Simulation summary

Q: What does r2SCAN meta-GGA give for TaRu3 intermetallic in P6_3/mmc, No. 194?
A: The N(E) within ~0.2 eV of EF is 1.135 states/eV per atom.

Q: What does r²SCAN-L give for PdAuIn2 intermetallic in P-3m1, No. 164 (+1.5% equibiaxial strain in (0001))?
A: The N(E) within ~0.2 eV of EF is 0.430 states/eV per atom, the average Fermi velocity is 9.066 10⁵ m/s, the total energy per atom referenced to zero strain is 4.998 meV per atom and the half-trace of the in-plane stress tensor (compression negative) is 1.908 GPa.

Q: What does optB86b-vdW give for MnPb2 in I4/mcm (+1.5% shear strain between [110] and [001])?
A: The N(E) within ~0.2 eV of EF is 0.702 states/eV per atom and the maximum spin magnetic moment on a single atom is 3.583 μ_B.

Task: estimate the r2SCAN meta-GGA result for barium iridium rhodium oxide (BaIrRhO6) in P312, No. 149.
Answer: N(E) within ~0.2 eV of EF 0.465 states/eV per atom